First-principles data

Crystal; Space group; System; expt.; Theory; Remark; Result
MgCd₅Te₆; P2, No. 3; neutral magnesium-on-cadmium antisite (Mg_Cd) (site 1 of 3), 24-atom supercell, referenced to the pure elements; -; DFT (LDA); doubtful: it includes the strain energy of another functional's geometry; E_f -1.07 eV
RuAgCu2; -; (11-20) film, about 8 Å thick; -; MS1; -; net magnetization 0.14 μB per atom
silicon diselenide (SiSe₂); P2₁/c, No. 14; ruthenium atom occupying a silicon lattice site (Ru_Si) (site 2 of 2), substituted fraction x = 1/8; -; HISS; -; theoretical E_gap (HOMO-LUMO) 1.237 eV
RhSn2; -; (101) film, about 11 Å thick, with Ga for the outermost Sn; -; DFT-PBEsol; -; theoretical bandgap energy 0.00 eV
CsKRb₂Ca₄As₄; I4mm, No. 107; -; -; PET-OMAD-S (machine-learned potential); -; mean atomic volume 34.1 Å3/atom
(010)-oriented Bi₃AsS₃ surface; P2₁/m, No. 11; thickness t = 10.3 Å; -; PET-MAD-S 1.6 (machine-learned potential); -; surface energy 0.52 J/m^2
indium(III) arsenide (InAs); -; boron atom occupying an indium lattice site (B_In), substituted fraction x = 1/16; -; DFT-r2SCAN; -; ΔE_sub 1.98 eV
BaZn2Sb2; P4/nmm; -; -; BEEF-vdW; doubtful: it includes the strain energy of another functional's geometry; heat of formation -0.46 eV per atom
Ta₃FeS₆; P6₃22, No. 182; manganese atom occupying an iron lattice site (Mn_Fe), substituted fraction x = 1/4; -; PBEsol+DMFT; -; "largest lasting magnetic moment of any d shell in the paramagnetic regime 4.112 Bohr magnetons; highest instantaneous on-site magnetic moment of the d electrons 4.194 Bohr magnetons"
TiTa3V8; P3m1; neutral V vacancy (site 2 of 4), 36-atom cell, from the pure elements; -; DFT (LDA); doubtful: it includes the strain energy of another functional's geometry; E_f 2.63 eV
(0001)-oriented Fe₃In surface; P6₃/mmc, No. 194; thickness t = 8.4 Å; -; WC; -; net magnetization 1.81 μB per atom
HfZrN₂; P6̄m2, No. 187; neutral vacancy on the hafnium sublattice (V_Hf), 48-atom supercell, referenced to the pure elements; -; DFT-PBEsol; -; E_f 4.34 eV
hafnium trisulfide (HfS₃); P2₁/m, No. 11; niobium atom occupying a hafnium lattice site (Nb_Hf), substituted fraction x = 1/12; undoped HfS3 (ZrSe3 type, P21/m): optical gap = 1.95 eV (diffuse reflectance spectroscopy); optB88-vdW; -; "theoretical largest energy gap near the Fermi level 0.853 eV; theoretical E_gap (HOMO-LUMO) 0.000 eV"
Hf₆CuTe₂; -; (101̄0)-oriented film, around 13 Å in thickness, indices relative to the ordered structure's axes; -; rev-vdW-DF2; -; vacuum work function 3.87 eV
TiTa5Al2C4; P3m1; Mg substituting for Ti, 1 in 4; -; DFT-r2SCAN; -; "unit cell dimension a 3.101 Å; c-axis length 19.07 Å; average distance from the impurity site to the 3 nearest atoms 2.229 Å; change in average atomic volume 0.631 %"
LaRhAl₅; P4/mmm, No. 123; zinc atom occupying an aluminum lattice site (Zn_Al) (3-fold site), substituted fraction x = 1/20; -; DFT-PBEsol; -; ΔE_sub 0.52 eV